Q: What does PET-OMat-S (machine-learned potential) give for MnFeAlAs (space group P21, no. 4) (uniaxial [100] strain of +2%)?
A: The energy relative to the unstrained structure is 2.651 meV atom⁻¹ and the uniaxial stress σ (positive in tension) is 3.145 GPa.

Q: What does PET-OMat-S (machine-learned potential) give for MgTaNbO6 (space group P-421m, no. 113) (-3.6% equibiaxial strain in (001), other strain components zero)?
A: The energy relative to the unstrained structure is 39.23 meV atom⁻¹ and the average in-plane stress (tensile positive) is -16.13 GPa.

Q: What does GGA-PBEsol give for ordered Sn0.5Si0.5O2 (space group Cmmm, no. 65) (-3% (001) biaxial strain)?
A: The energy relative to the unstrained structure is 25.97 meV atom⁻¹ and the average in-plane stress (tensile positive) is -14.18 GPa.

Q: What does PET-MAD-S 1.6 (machine-learned potential) give for ordered CdS0.25Se0.5Te0.25 (space group Pm, no. 6) (+2% equibiaxial strain in (001), other strain components zero)?
A: The energy relative to the unstrained structure is 7.332 meV atom⁻¹ and the average in-plane stress (tensile positive) is 1.916 GPa.

Q: What does PET-MAD-S 1.6 (machine-learned potential) give for GaAl2AsSb2 (space group P3m1, no. 156) (-1% (11-20) biaxial strain)?
A: The energy relative to the unstrained structure is 2.036 meV atom⁻¹ and the average in-plane stress (tensile positive) is -1.198 GPa.

Task: estimate the PET-OMAD-S (machine-learned potential) result for ordered Ge0.75Sn0.25 (space group P21/m, no. 11) (+1.6% (001) biaxial strain).
Answer: energy relative to the unstrained structure 4.023 meV atom⁻¹ and average in-plane stress (tensile positive) 1.547 GPa

Q: What does PET-MAD-S 1.6 (machine-learned potential) give for 18H-silicon carbide (space group P3m1, no. 156) (+1% (11-20) biaxial strain)?
A: The energy relative to the unstrained structure is 3.225 meV atom⁻¹ and the average in-plane stress (tensile positive) is 4.932 GPa.

Task: estimate the SevenNet-l3i5+D3(BJ) (machine-learned potential) result for ordered Zr0.25Ti0.75O2 (space group P2/m, no. 10) (-3% (010) biaxial strain).
Answer: energy relative to the unstrained structure 21.37 meV atom⁻¹ and average in-plane stress (tensile positive) -10.44 GPa

Task: estimate the PET-OMAD-S (machine-learned potential) result for rock-salt titanium nitride (+0.75% (001) biaxial strain).
Answer: energy relative to the unstrained structure 2.148 meV atom⁻¹ and average in-plane stress (tensile positive) 4.822 GPa

Task: estimate the EAM (force field) result for ordered W0.5Mo0.5 (space group Cmmm, no. 65) (-3.6% equibiaxial strain in (001), other strain components zero).
Answer: energy relative to the unstrained structure 93.89 meV atom⁻¹ and average in-plane stress (tensile positive) -28.53 GPa

Task: estimate the MACE-MPA-0 (machine-learned potential) result for Be2Zn2STe3 (space group Cm) (+1% biaxial strain in the (001) plane).
Answer: energy relative to the unstrained structure 1.344 meV atom⁻¹ and average in-plane stress (tensile positive) 0.907 GPa

Q: What does SevenNet-l3i5 (machine-learned potential) give for siderite (iron carbonate) (space group R-3c, no. 167) (+1.6% (0001) biaxial strain)?
A: The energy relative to the unstrained structure is 3.570 meV atom⁻¹ and the average in-plane stress (tensile positive) is 3.478 GPa.

Q: What does SevenNet-0 (machine-learned potential) give for Mo6PbS8 Chevrel phase (-3% (0001) biaxial strain)?
A: The energy relative to the unstrained structure is 10.09 meV atom⁻¹ and the average in-plane stress (tensile positive) is -2.853 GPa.

Q: What does DFT-LDA give for Ge4N4OS (space group Cm, no. 8) (uniaxial [010] strain of -2%)?
A: The energy relative to the unstrained structure is 3.130 meV atom⁻¹, the uniaxial stress σ (positive in tension) is -3.273 GPa and the m_h* (harmonic average over directions) is 2.515 m₀.

Q: What does GGA-PBEsol give for ScBa2BiO6 (space group P4/mmm, no. 123) (+3% (001) biaxial strain)?
A: The energy relative to the unstrained structure is 21.75 meV atom⁻¹ and the average in-plane stress (tensile positive) is 7.584 GPa.

Task: estimate the GGA-PBE result for Ru2GeSi (space group P21) (-0.75% uniaxial strain along [010]).
Answer: energy relative to the unstrained structure 0.411 meV atom⁻¹ and uniaxial stress σ (positive in tension) -1.226 GPa

Task: estimate the SevenNet-0 (machine-learned potential) result for CoNi4Si10 (space group R-3m, no. 166) (uniaxial [0001] strain of +1.5%).
Answer: energy relative to the unstrained structure 0.748 meV atom⁻¹ and uniaxial stress σ (positive in tension) 1.222 GPa

Q: What does LAK give for ScInN2 (space group P4/mmm) (+0.5% uniaxial strain along [110])?
A: The energy relative to the unstrained structure is 0.080 meV atom⁻¹ and the uniaxial stress σ (positive in tension) is 1.062 GPa.

Q: What does r2SCAN meta-GGA give for ordered Ta0.5Nb0.5VO5 (space group Pm, no. 6) (+1.2% (100) biaxial strain)?
A: The energy relative to the unstrained structure is 4.102 meV atom⁻¹ and the average in-plane stress (tensile positive) is 4.121 GPa.

Q: What does GGA-PBE give for HgCd2S2Se (space group P3m1, no. 156) (under +4.5% shear between [0001] and [11-20])?
A: The energy relative to the unstrained structure is 2.317 meV atom⁻¹ and the τ is 0.606 GPa.

Q: What does r2SCAN meta-GGA give for scheelite-type AgTcO4 (space group I41/a) (+1% uniaxial strain along [001])?
A: The energy relative to the unstrained structure is 0.122 meV atom⁻¹ and the uniaxial stress σ (positive in tension) is 0.307 GPa.

Q: What does GGA-PBE give for alpha-cristobalite germanium dioxide (-1% (001) biaxial strain)?
A: The energy relative to the unstrained structure is 0.601 meV atom⁻¹ and the average in-plane stress (tensile positive) is -0.432 GPa.

Task: estimate the rev-vdW-DF2 result for rhenium nitride tetrachloride (space group I4, no. 79) (uniaxial [001] strain of +0.8%).
Answer: energy relative to the unstrained structure 0.246 meV atom⁻¹ and uniaxial stress σ (positive in tension) 0.514 GPa

Q: What does GGA-PBE give for zinc metastannate (space group R32, no. 155) (+2.4% equibiaxial strain in (0001), other strain components zero) (remark: doubtful)?
A: The energy relative to the unstrained structure is 14.74 meV atom⁻¹.